Calculated properties

With r2SCAN meta-GGA, we obtain for the (211) surface of Sc2Ni6B [Fm-3m] a surface energy γ of 2.04 J/m^2.